Simulation summary

CsSbO2 (C2/c) / r2SCAN+rVV10 / ρ_calc: 5.16 g/cc / cohesive energy (E_coh): 4.00 eV/atom
CaBN (C2/m) / r²SCAN / ρ_calc: 2.70 g/cc / E_hull (compound itself excluded from the hull): 79 meV per atom / cohesive energy (E_coh): 5.39 eV/atom / N(EF): 0.21 per eV per atom
Tl2S (P63mc) / r²SCAN / ρ_calc: 7.70 g/cc / E_hull (compound itself excluded from the hull): 6 meV per atom / cohesive energy (E_coh): 2.80 eV/atom; vs lab value: Tl2S (R-3): density 8460 kg/m³, or 8.46 g/cm³ (298 K), cohesive energy 2.52 eV per atom (heats of formation)
NaPb2SbS4 (Cm) / r2SCAN+rVV10 / ρ_calc: 5.54 g/cc / E_hull (compound itself excluded from the hull): 13 meV per atom / cohesive energy (E_coh): 3.53 eV/atom
Rb3ReN3 (C2/m) / r²SCAN / ρ_calc: 5.26 g/cc / E_hull (compound itself excluded from the hull): -22 meV per atom / cohesive energy (E_coh): 3.88 eV/atom
Fe3Ru4Ge (Im-3m) / r²SCAN / ρ_calc: 10.22 g/cc / E_hull (compound itself excluded from the hull): 27 meV per atom / cohesive energy (E_coh): 5.47 eV/atom / N(EF): 0.69 per eV per atom
ordered Rb0.5Na0.5TaO3 (R3m) / r²SCAN / ρ_calc: 7.37 g/cc / E_hull (compound itself excluded from the hull): 32 meV per atom / cohesive energy (E_coh): 6.32 eV/atom
Cu2Si3P5 (I-4m2) / r²SCAN / ρ_calc: 3.42 g/cc / E_hull (compound itself excluded from the hull): 76 meV per atom / cohesive energy (E_coh): 4.06 eV/atom / N(EF): 0.25 per eV per atom
Ra2CuSe (P3m1) / r²SCAN / ρ_calc: 6.18 g/cc / E_hull (compound itself excluded from the hull): 79 meV per atom / cohesive energy (E_coh): 3.38 eV/atom / N(EF): 0.34 per eV per atom
MnP-type VAs / GGA-PBEsol / ρ_calc: 7.11 g/cc / N(EF): 0.46 per eV per atom; vs lab value: density 6.28 g/cm³
LiMg2Zn2P3 (Cm) / r²SCAN / ρ_calc: 3.12 g/cc / E_hull (compound itself excluded from the hull): 69 meV per atom / cohesive energy (E_coh): 2.85 eV/atom
Th3Cd2C (Cmmm) / r²SCAN / ρ_calc: 10.11 g/cc / E_hull (compound itself excluded from the hull): 13 meV per atom / cohesive energy (E_coh): 4.88 eV/atom / N(EF): 0.63 per eV per atom
PtGaAl (P42/mmc) / r²SCAN / ρ_calc: 9.37 g/cc / E_hull (compound itself excluded from the hull): 9 meV per atom / cohesive energy (E_coh): 4.84 eV/atom / N(EF): 0.37 per eV per atom
LiNdTi2O6 (R3) / r²SCAN / ρ_calc: 5.09 g/cc / E_hull (compound itself excluded from the hull): 60 meV per atom
La4Si3 (I4/mmm) / r²SCAN / ρ_calc: 4.54 g/cc / E_hull (compound itself excluded from the hull): 257 meV per atom / cohesive energy (E_coh): 4.75 eV/atom / N(EF): 0.86 per eV per atom
Zr4RhP (P4/mcc) / r²SCAN / ρ_calc: 7.17 g/cc / E_hull (compound itself excluded from the hull): 83 meV per atom / cohesive energy (E_coh): 6.10 eV/atom / N(EF): 0.74 per eV per atom